Computed values

When InPt2Sc (Cmcm) is calculated with SevenNet-0 (machine-learned potential), the bulk elastic modulus is 148 GPa.